We ran HISS on a (100) slab of iridium tetrafluoride (IrF4) (space group Fdd2) (t_film = 14.0 Å) and found that its maximum local spin moment is 1.704 μ_B. We ran MACE-MPA-0 (machine-learned potential) on Sc3ZnAl3Ge2 (space group P-62m) and found that its volume is 17.7 Å³/atom. When MgZnSe2 (space group I-42d) is calculated with PET-OMat-S (machine-learned potential), the elastic stiffness coefficient c44 is 29.17 GPa, the Voigt-Reuss-Hill Poisson ratio ν_VRH is 0.315, the aggregate compressional wave velocity V_P is 4.383 km/s, the S-wave velocity of the polycrystalline material is 2.280 km/s and the θ_D from elastic constants is 258.8 K. When NaTeAsO5 (space group P-1) is calculated with LC-ωPBE, the median optical transition energy is 15.36 eV. We ran DFT-r2SCAN on a neutral Mg vacancy (VMg) in MgY2HfO6 (space group R3) (40-atom supercell) and found that its mean outward displacement of first-shell atoms from the defect site is 0.162 angstrom and its largest displacement magnitude among host-lattice atoms is 0.363 angstrom. We ran DFT-r2SCAN on the (110) MgZn2O3 surface (space group C222_1) (t_film = 12.9 Å) and found that its electron affinity is 4.45 eV. When Sb-site Sn (SnSb) in Ti4AuSbN2 (space group P-6m2) (1/4 substitution) is calculated with DFT-r2SCAN, the DOS within ~0.4 eV of E_F is 0.670 states/eV per atom. We ran DFT-r2SCAN on a (110) film of Mg4Ag5Zn (with a thickness of about 9 Å) and found that its electron work function is 4.13 eV. We ran vdW-DF3-opt1 on the (001) surface of Rh5NiIn6 (space group P2/m) (20.5 Å film) and found that its calculated bandgap is 0.00 eV. When S-site Sb (SbS) in RhSnS (space group P-1) (1/12 substitution) is calculated with AK13, the calculated energy gap between occupied and unoccupied states is 0.000 eV. When O-site S (SO) (site 3 of 3) in double perovskite La2ZnPtO6 (1/24 substitution) is calculated with DFT-r2SCAN, the substitution energy E_sub is 3.02 eV. We ran MACE-MPA-0 (machine-learned potential) on a neutral Mn vacancy (VMn) (site 2 of 3) in Mn5Co3 (space group Cmmm) (32-atom host supercell, Co-rich regime) and found that its E_f is 1.79 eV. We ran DFT-r2SCAN on the (10-11) Ru5Ni2 surface (space group R-3m) (t_film = 11.4 Å) and found that its electron work function is 4.74 eV. When Nb-site vanadium in NbSn5 (space group Pmma) (1/4 substitution) is calculated with DFT-HSE06, the substitution energy E_sub is 0.64 eV. When a sheet of Sc2Bi2Sb2Te9 (space group Cm) (2 layers thick) is calculated with r2SCAN+D3(BJ), the IP is 5.12 eV. We ran SevenNet-0 (machine-learned potential) on Zr substituting for Sr in SrAg5 (space group F-43m) (1 in 4) and found that its substitution energy E_sub is 1.03 eV. We ran PET-MAD-S 1.6 (machine-learned potential) on a neutral Ag interstitial in SrAg2BiF8 (space group P-1) (36-atom cell, from the pure elements) (remark: doubtful) and found that its E_f is 0.04 eV. When In-site Al (AlIn) (site 4 of 5) in In7GaP6Sb2 (space group Cm) (1/14 substitution) is calculated with vdW-DF3-opt2 (remark: doubtful: it includes the strain energy of another functional's geometry), the substitution energy E_sub is -0.66 eV. We ran r2SCAN+rVV10 on a neutral Ni vacancy (VNi) in CaSc4NiO8 (space group R3m) (56-atom supercell) and found that its net μ_spin per cell is 4 μ_B and its maximum local spin moment is 1.660 μ_B. We ran DFT-PBEsol on B2 PdCu (space group Pm-3m) (remark: doubtful: the average over energy may be far from the value at the Fermi level itself, and can even change the other way) and found that its DOS within ~0.4 eV of E_F is 1.169 states/eV per atom. When the (010) MnNi3Ga surface (space group C2/c) (t_film = 12.9 Å) is calculated with DFT-PBEsol, the net spin moment is 0.81 μB/atom. When Au4SnSiSb2 (space group Imma) is calculated with optB88-vdW (remark: doubtful: it includes the strain energy of another functional's geometry), the enthalpy of formation is 0.10 eV per atom. When Mg3Au2Ge4 (space group C2/m) is calculated with DFT (LDA) (remark: doubtful: it includes the strain energy of another functional's geometry), the enthalpy of formation is -0.21 eV per atom. When Pb3S2I2 (space group C2/m) is calculated with PET-OMat-S (machine-learned potential), the B_0 is 15 GPa. When a neutral Ba vacancy (VBa) in Ba4GeP (space group P4/mmm) (vs. pure elements, 24 atoms/cell) is calculated with WC (remark: doubtful: it includes the strain energy of another functional's geometry), the E_f is -0.03 eV. When the (11-20) NbAuAl surface (space group P6_3/mmc) (t_film = 4.4 Å) is calculated with MACE-MPA-0 (machine-learned potential), the E_surf is 1.33 J m-2. When the (001) surface of PtBiSe (space group P213) (9.7 Å film) is calculated with DFT-r2SCAN, the electron work function is 4.49 eV. We ran DFT-HSE06 on the (101) CaTaGe surface (space group P4/nmm) (t_film = 7.2 Å) (remark: doubtful: it includes the strain energy of another functional's geometry) and found that its E_surf is 1.71 J m-2. We ran DFT-HSE06 on Sc4Y4As4BiSb3 (space group R3m) and found that its volume is 25.0 Å³/atom. We ran DFT-r2SCAN on Lu8O8H7F (space group R3m) and found that its m_h* (harmonic average over directions) is 1.186 m_0 and its energy of mixing ΔE_mix (reference states: LuOF and LuOH, both in space group R-3m) is 4.460 meV/atom. We ran DFT-r2SCAN on Si2GeC3 (space group Cm) and found that its enthalpy of formation is -0.13 eV per atom. We ran DFT-HSE06 on a neutral Se-on-S antisite (site 1 of 3) in Mg2Zn2S3Se (space group Pm) (32-atom cell, from the pure elements) (remark: doubtful: it includes the strain energy of another functional's geometry) and found that its E_f is 0.23 eV.